compound, system, functional, remark, result
Cl-covered Si(001)-2×1 with rebonded SB steps, "reaction GeH2(g) + Cl* → GeH2Cl* (insertion in a surface bond) at a surface Si atom that is rebonded to a step, 4.73 nm² cell", transition-state theory on rev-vdW-DF2//r2SCAN+rVV10, not checked against measurements, log10 of the reaction rate per free site in s⁻¹ from the gas at 1 Torr and 400 °C 1.1; log10 of the reaction rate per free site in s⁻¹ from the gas at 1 Torr and 600 °C 1.3; log10 of the reaction rate per free site in s⁻¹ from the gas at 1 Torr and 800 °C 1.6; log10 of the reaction rate per free site in s⁻¹ from the gas at 1 Torr and 1000 °C 1.7; log10 k_ads→TS (k in s⁻¹) at 400 °C 4.7; log10 k_ads→TS (k in s⁻¹) at 600 °C 6.7
amorphous SiO2 with 4.1 OH per nm², "etch step (*O)SiCl3 + HF(g) → *OH + SiCl3F(g) (HF breaking the last Si-O back bond; once the site has reacted with 2 HCl), at the Si that starts bonded to O at 1.61, Cl at 2.01, Cl at 2.03 and Cl at 2.04 Å, whose 1.61 Å bond breaks, 1.45 nm² cell", transition-state theory on HSE06-D3(BJ)//r2SCAN+rVV10 with a ωB97M-V cluster correction, "r2SCAN+rVV10 missed its lab check on barriers; one patch of a glass that a learned potential made; one site of one small amorphous model; the surface is metastable, as it has a lower form", log10 of the reaction rate per free site in s⁻¹ from the gas phase at 1 Torr and 25 °C -12.2; log10 of the reaction rate per free site in s⁻¹ from the gas phase at 1 Torr and 250 °C -6.0; log10 of the reaction rate per free site in s⁻¹ from the gas phase at 1 Torr and 600 °C -2.6; log10 of the elementary-step rate constant in s⁻¹ from the adsorbed state at T = 25 °C -11.7; log10 of the elementary-step rate constant in s⁻¹ from the adsorbed state at T = 250 °C -1.4; log10 of the elementary-step rate constant in s⁻¹ from the adsorbed state at T = 600 °C 4.1
otherwise hydrogen-covered silicon (001)-(2×1) surface, "reaction SiCl4(g) → SiCl3* + Cl* (dissociative adsorption) at the two atoms of one dimer (bare Ge and bare Ge), A = 2.36 nm² per surface cell", transition-state theory on r2SCAN+rVV10, this method missed its lab check on barriers, log10 of the reaction rate per free site in s⁻¹ from the gas at 1 Torr and 400 °C 0.1; log10 of the reaction rate per free site in s⁻¹ from the gas at 1 Torr and 600 °C 0.5; log10 of the reaction rate per free site in s⁻¹ from the gas at 1 Torr and 800 °C 0.8; log10 of the reaction rate per free site in s⁻¹ from the gas at 1 Torr and 1000 °C 1.0; log10 k_ads→TS (k in s⁻¹) at 400 °C 8.0; log10 k_ads→TS (k in s⁻¹) at 600 °C 8.9
slab of Ge(111) whose top-layer atoms are each capped with one H, "etch step (*Ge)3GeH + HCl(g) → (*Ge)3GeCl + H2(g) (HCl replacing H), simulation cell of 1.25 nm²", transition-state theory on HSE06-D3(BJ)//r2SCAN+rVV10, r2SCAN+rVV10 missed its lab check on barriers, log10 of the reaction rate per free site in s⁻¹ from the gas phase at 1 Torr and 25 °C -14.8; log10 of the reaction rate per free site in s⁻¹ from the gas phase at 1 Torr and 250 °C -6.8; log10 of the reaction rate per free site in s⁻¹ from the gas phase at 1 Torr and 600 °C -2.4; log10 of the elementary-step rate constant in s⁻¹ from the adsorbed state at T = 25 °C -8.7; log10 of the elementary-step rate constant in s⁻¹ from the adsorbed state at T = 250 °C 0.4